First-principles data

ωB97X-D3(BJ) predicts that MoCl$_{5}$ + (CH$_{3}$)$_{3}$CNH$_{2}$ → Mo((CH$_{3}$)$_{3}$CNH)Cl$_{4}$ + HCl (protonolysis, gas phase) has a Δ$_{r}$S(298 K, 1 bar) of -35.0 J/(mol K) and a vibrational zero-point term in Δ$_{r}$H of -11.4 kJ/mol.

ωB97X-D3(BJ) gives the gas-phase formation of RuHF4 and SiH3SiH2F from RuF5 and Si2H6 via ligand exchange a Δ$_{r}$S(298 K, 1 bar) of 18.8 J/(mol K) and a vibrational zero-point term in Δ$_{r}$H of 1.7 kJ/mol.

ωB97X-D3(BJ) gives the gas-phase abstraction Ni(tmeda)Cl2 + H → Ni(CH3N(CH2)CH2CH2N(CH3)CH3)Cl2 + H2 (tmeda: tetramethylethylenediamine) (remark: spin-contaminated) a Δ$_{r}$S(298 K, 1 bar) of 16.4 J/(mol K) and a vibrational zero-point term in Δ$_{r}$H of -6.6 kJ/mol.

ωB97X-D3(BJ) predicts that the gas-phase reaction Si(CH3)3(OCH3) + Si(OOH)(OSiH3)3 → Si(CH3)3(OOSi(OSiH3)3) + CH3OH (second reactant: a molecular model of a hydroperoxide; surface modeled: silica) has a Δ$_{r}$S(298 K, 1 bar) of -31.9 J/(mol K) and a vibrational zero-point term in Δ$_{r}$H of -0.7 kJ/mol.

ωB97X-D3(BJ) predicts that the oxidative-addition channel of the gas-phase Ir(acac)(CO) + HI reaction leading to IrH(acac)I(CO) (acac: acetylacetonate) has a Δ$_{r}$S(298 K, 1 bar) of -146.6 J/(mol K) and a vibrational zero-point term in Δ$_{r}$H of 10.1 kJ/mol.

ωB97X-D3(BJ) gives the gas-phase formation of BClF2 and AlCl2F from BF3 and AlCl3 via ligand exchange a Δ$_{r}$S(298 K, 1 bar) of 18.6 J/(mol K) and a vibrational zero-point term in Δ$_{r}$H of -1.7 kJ/mol.

ωB97X-D3(BJ) gives the gas-phase ligand substitution of TaF$_{5}$ with SiH$_{3}$N(CH$_{3}$)$_{2}$, giving Ta(N(CH$_{3}$)$_{2}$)F$_{4}$ and releasing SiH$_{3}$F a Δ$_{r}$S(298 K, 1 bar) of -1.0 J/(mol K) and a vibrational zero-point term in Δ$_{r}$H of -0.1 kJ/mol.

ωB97X-D3(BJ) gives the gas-phase reaction CH3C(O)OH + SiCl(OSiH3)3 → HCl + Si(OSiH3)3(OC(O)(CH3)) (second reactant: a molecular model of a chloride; surface modeled: silica) a Δ$_{r}$S(298 K, 1 bar) of -56.2 J/(mol K) and a vibrational zero-point term in Δ$_{r}$H of -8.7 kJ/mol.

ωB97X-D3(BJ) gives the gas-phase silylation reaction MoO$_{2}$Br$_{2}$ + Si$_{2}$H$_{6}$ → MoO$_{2}$(SiH$_{3}$)Br + SiH$_{3}$Br (remark: a species has a lower, rearranged form) a Δ$_{r}$S(298 K, 1 bar) of 15.2 J/(mol K) and a vibrational zero-point term in Δ$_{r}$H of 0.8 kJ/mol.

ωB97X-D3(BJ) gives the gas-phase protolysis Si(CH3)3(N(CH3)2) + HCOOH → Si(CH3)3(OCHO) + HN(CH3)2 a Δ$_{r}$S(298 K, 1 bar) of 0.7 J/(mol K) and a vibrational zero-point term in Δ$_{r}$H of 1.9 kJ/mol.

ωB97X-D3(BJ) predicts that the gas-phase ligand-exchange reaction IrF$_{6}$ + Si$_{2}$H$_{6}$ → IrHF$_{5}$ + SiH$_{3}$SiH$_{2}$F has a Δ$_{r}$S(298 K, 1 bar) of 49.0 J/(mol K) and a vibrational zero-point term in Δ$_{r}$H of 0.5 kJ/mol.

ωB97X-D3(BJ) gives gas-phase abstraction from SnCl$_{4}$ by CH$_{3}$ to form SnCl$_{3}$ and CH$_{3}$Cl a Δ$_{r}$S(298 K, 1 bar) of 23.1 J/(mol K) and a vibrational zero-point term in Δ$_{r}$H of 17.4 kJ/mol.

ωB97X-D3(BJ) gives the gas-phase ligand exchange via proton transfer Rh(CH2CHCH2)3 + (CH3)2NNH2 → Rh(CH3N(CH3)NH)(CH2CHCH2)2 + CH3CHCH2 a Δ$_{r}$S(298 K, 1 bar) of -2.6 J/(mol K) and a vibrational zero-point term in Δ$_{r}$H of -2.5 kJ/mol.

ωB97X-D3(BJ) gives WCl$_{5}$ + HN(CH$_{3}$)$_{2}$ → W(N(CH$_{3}$)$_{2}$)Cl$_{4}$ + HCl (protonolysis, gas phase) a Δ$_{r}$S(298 K, 1 bar) of -12.4 J/(mol K) and a vibrational zero-point term in Δ$_{r}$H of -12.2 kJ/mol.

ωB97X-D3(BJ) predicts that the gas-phase ligand substitution of ScCl$_{3}$ with SiH$_{3}$N(CH$_{3}$)$_{2}$, giving Sc(N(CH$_{3}$)$_{2}$)Cl$_{2}$ and releasing SiH$_{3}$Cl has a Δ$_{r}$S(298 K, 1 bar) of -7.4 J/(mol K) and a vibrational zero-point term in Δ$_{r}$H of -1.5 kJ/mol.

ωB97X-D3(BJ) gives the gas-phase reaction MoOF4 + B(OH)(OSiH3)2 → MoO(OB(OSiH3)2)F3 + HF (second reactant: a molecular model of boron's hydroxyl; surface modeled: silica) (remark: the new group bends back onto the metal, which a surface may not allow) a Δ$_{r}$S(298 K, 1 bar) of -31.8 J/(mol K) and a vibrational zero-point term in Δ$_{r}$H of -8.2 kJ/mol.